Calculated properties

DFT (PBEsol) run on Cd2Na2CTe (Pmm2) finished: formation energy = 0.25 eV per atom
PET-OMat-S (machine-learned potential) run on Cs2LaYZn2Te6 (C2/m), +1% uniaxial strain along [001] finished: energy relative to the unstrained cell = 0.528 meV/atom, uniaxial stress, positive in tension = 0.432 GPa
DFT (PBEsol) run on ordered Cd0.5Zn0.5Ga2O4 (F-43m), at 20 GPa finished: static dielectric constant = 9.5
DFT (PBEsol) run on FePdAs2Se2 (P21), at 7.5 GPa finished: lattice constant a = 5.754 Å, lattice constant b = 5.751 Å, lattice constant c = 5.771 Å, density = 8.174 g/cm³, mean distance to the nearest neighbour = 2.318 Å, shortest distance from Fe to its first shell of neighbours = 2.266 Å
DFT (PBE) run on ZrSnSe4 (Imma) finished: longest distance from Se to its first shell of neighbours = 2.827 Å
DFT (PBEsol) run on ordered Ga0.25Al0.75S (I-42m), at 7.5 GPa finished: density of states within about 0.2 eV of the Fermi level = 0.095 states/eV per atom
DFT (PBEsol) run on MoVN2 (Pmm2) (remark: without LO-TO splitting) finished: highest zone-center phonon = 643 cm⁻¹
HSE06 hybrid DFT run on VCsAs2Te7 (C2) finished: magnetic moment = 0.18 μB per atom
DFT (PBE) run on RuMoSe2Te2 (P2/m) finished: volume = 21.9 Å³ per atom
MACE-MPA-0 (machine-learned potential) run on HfSnTi2O8 (P2) finished: bulk modulus = 165 GPa
HSE06@PBE run on Zn3As2S2Cl8 (C2/m), at 1 GPa finished: computed band gap = 3.53 eV
PBE+D3(BJ) run on SnZrS2Se2 (Pm) finished: formation energy = -0.93 eV per atom